Formula & Symmetry & Theory & Electron density of states mass [m_e] & Effective density of conduction states at 300 K [per cm³] & Distance to the next conduction band [eV] & Hole mass [m_e] & Hole density of states mass [m_e] & Effective density of valence states at 300 K [per cm³] \\
\hline
tetragonal Cs$_{2}$U$_{2}$O$_{16}$S$_{3}$ & P-42$_{1}$m, No. 113 & DFT-r2SCAN & 46 & 7.8e+21 & 0.00 & 20 & 12 & 1e+21 \\